First-principles data

- vanadium dioxyfluoride [Cc]: DFT-r2SCAN (remark: signs depend on the cell's orientation) piezoelectric strain coefficient (d31) -16.5 pC/N, piezoelectric strain coefficient (d32) 15.8 pC/N, piezoelectric strain coefficient (d33) 23.8 pC/N, piezoelectric strain coefficient (d35) -24.4 pC/N
- AgInGeTe₄ [I4̄], holes in the valence band: HSE06 with spin–orbit coupling highest power factor over relaxation time (with a coefficient of at least 100 microvolt per K, 600 K) 18 ×10¹⁰ W/(m K² s)
- BaGeTeO₆ [P312]: DFT-r2SCAN rms displacement at 298 K (Ba, c) 0.076 Å, rms displacement at 298 K (Ba, perpendicular to c) 0.099 Å, rms displacement at 298 K (Ge, c) 0.082 Å, rms displacement at 298 K (Ge, perpendicular to c) 0.064 Å, rms displacement at 298 K (Te, c) 0.076 Å, rms displacement at 298 K (Te, perpendicular to c) 0.060 Å
- Mo-Ir compound MoIr₃ [P6₃/mmc], for T = 600 K: DFT-r2SCAN (remark: metallic, and in good metals electrons carry most of the heat; by r2SCAN, their part is 50 W/(m K) at 300 K; the lattice part leaves out scattering by electrons, so may be too high) lattice thermal conductivity 7.1 W/(m K), isotopically pure lattice thermal conductivity 7.3 W/(m K), lattice thermal conductivity in 100 nm grains 5.8 W/(m K), lattice thermal diffusivity 2.5 mm²/s, isochoric heat capacity 2.84 MJ/(m³ K), heat capacity weighted anharmonic linewidth percent of frequency 0.73